First-principles data

According to r2SCAN+rVV10, ZrNiIn in P-62m (wavelength: 633, thickness: 10) has a lowest plasma energy Ep over electric-field directions of 0.70 eV, a reflectance at 633 nm of 58 %, a Q_LSP (−ε′/ε″) at 633 nm of 0.00, a lightness index L* of 80, a redness (a*) of 0.00 and a color coordinate b* of 2.
At the r²SCAN level, zirconium monotelluride in P-6m2 shows a ΔHf of -1.0 eV/atom.
According to r2SCAN+rVV10, Si4(OH)5F11 in P1 has a mass density of 3.27 g cm⁻³ and a cohesive energy Ec of 4.85 eV/atom.
According to r²SCAN, NaTaO3 in R3c has an ε∞ of 4.61, a min. optical phonon freq. of 77 cm-1, an ω_max(Γ) with LO–TO splitting of 953 cm-1 and a vibrational frequency of sodium moving in phase with its own copies of 180 cm-1.
At the r²SCAN level, MgNi2P2 in I4/mmm shows a ρ(300 K) of 17 μΩ·cm.
According to r²SCAN, KAu5 in P6/mmm has a solar absorption efficiency of a flat surface of 41 %, a Q_LSP (−ε′/ε″) at 555 nm of 0.00, a reflectance at 555 nm of 49 %, a light transmittance τv of a layer of thickness 10 nm under daylight illumination of 33 % and a reflectance difference between polarizations at 555 nm of 44 points.
At the r²SCAN level, Rh2Si in Pnma shows a Q_LSP (−ε′/ε″) at 633 nm of 0.15, a reflectance at 633 nm of 58 %, a light transmittance τv of a layer of thickness 10 nm under daylight illumination of 23 %, a reflectance difference between polarizations at 633 nm of 8 points, an average interband ε2 from 800 to 2500 nm of 44.5 and a spectrally averaged (700–1350 nm) volume-normalised absorption of a small nanosphere in water of 4.1 μm² per μm³.
According to r²SCAN, Li2NbN2 in P-3m1 has a volume of 9 A^3/atom.
At the r2SCAN+rVV10 level, TmPtOS2Cl in P-3m1 (remark: 4f moments left out) shows a net magnetization of 0.0 μ_B/atom.
According to r2SCAN+rVV10, from the optical spectrum, BaZn2 in Imma has a conduction-electron plasma energy of 3.70 eV.
According to r²SCAN, Pd5InP in P4/mmm has a volume of 16 A^3/atom.
At the r²SCAN level, TiMo2 in I4/mmm shows a volume of 16 A^3/atom.
According to r²SCAN, InSiHS in P21/m has a high-frequency dielectric constant ε∞ (r2SCAN) of 6.96.
According to PBEsol, LiCuAl2 in Fm-3m has an ω_log of 16.4 meV and a λ⟨ω²⟩ of 159 meV².
According to HSE06, BaSn2O5 in Cmmm has a net magnetization of 0.0 μ_B/atom.
According to r²SCAN, K3BaHTe2 in I4mm has a mass density of 3.49 g cm⁻³, a formation energy ΔEcp relative to the most competing phases of 8 meV per atom and a cohesive energy Ec of 2.86 eV/atom.
At the HSE06 level, Rb3LuF6 in I4/mmm shows a calculated smallest direct band-gap energy Eg,dir of 6.77 eV.
According to r2SCAN+D4, ordered BiI0.5Br0.5 in C2/m has a volume of 39 A^3/atom.
According to r2SCAN+rVV10, Cs3KHBr5 in P4mm has a net magnetization of 0.0 μ_B/atom.
At the r²SCAN level, La6CdIn in R32 shows a net magnetization of 0.0 μ_B/atom.
According to TASK, ilmenite-type zinc metagermanate has a calculated smallest vertical gap minus fundamental gap at the TASK level of 0.15 eV.
According to r²SCAN, Cu2ZnS3 in P63/mmc has a ΔHf of -0.3 eV/atom.
At the r²SCAN level, molybdenum mononitride in I41md (spin polarization neglected) shows a ΔHf of -0.4 eV/atom. In experiments on MoN (phase not stated), the formation enthalpy is -17 kcal/mol.
At the vdW-DF3-opt2 level, PbAsTe in P-3m1 shows a mass density of 7.50 g cm⁻³, a formation energy ΔEcp relative to the most competing phases of 173 meV per atom and a Fermi-level density of states of 0.13 per eV per atom.